cubic LuReNiAl [F-43m]
functional: PET-OMat-S (machine-learned potential)
formation energy: -0.05 eV per atom

monoclinic AsP [C2], 2D slab, layer count 1
functional: r²SCAN+D3(BJ)
remark: doubtful: it includes the strain energy of another functional's geometry
formation energy: 0.15 eV per atom

monoclinic Ga4AlP4As [Cm]
functional: PET-OMat-S+D3(BJ) (machine-learned potential)
formation energy: -0.41 eV per atom

wolframite-type ScTaO4
functional: r²SCAN+rVV10
remark: doubtful: it includes the strain energy of another functional's geometry
formation energy: -3.56 eV per atom

YNbO4 [P21/c]
functional: SevenNet-0+D3(BJ) (machine-learned potential)
formation energy: -3.07 eV per atom

cubic IrSi [P2_13]
functional: r²SCAN
formation energy: -0.60 eV per atom
lab value: IrSi (Pnma): formation enthalpy = -133.89 kJ/mol

GeSi4C [Cm]
functional: GGA-PBE
formation energy: 0.19 eV per atom

MgCd3Te4 [R3m]
functional: LDA
remark: doubtful: it includes the strain energy of another functional's geometry
formation energy: -0.41 eV per atom

Bi2SeSI2 [Pmc21]
functional: AM05
remark: doubtful: it relaxed to a cell whose proportions differ from the given one's by over 8%
formation energy: -0.45 eV per atom

orthorhombic TiMo7 [Cmmm]
functional: AM05
remark: doubtful: it includes the strain energy of another functional's geometry
formation energy: -0.09 eV per atom

rhombohedral Pb4TeSe3 [R3m]
functional: GGA-PBE
formation energy: -0.50 eV per atom

tetragonal ScNbO4 [I4_1/a]
functional: GGA-PBEsol
remark: doubtful: it includes the strain energy of another functional's geometry
formation energy: -3.16 eV per atom

Cu3Au-type TiPt3
functional: GGA-PBE
remark: doubtful: it includes the strain energy of another functional's geometry
formation energy: -0.83 eV per atom

In4GaSbAs4 [Imm2]
functional: rSCAN
remark: doubtful: it includes the strain energy of another functional's geometry
formation energy: -0.35 eV per atom

monoclinic Ga3AsP2O12 [C2]
functional: r²SCAN
formation energy: -2.09 eV per atom

orthorhombic Cd2ZnSeTe2 [Imm2]
functional: r²SCAN
formation energy: -0.61 eV per atom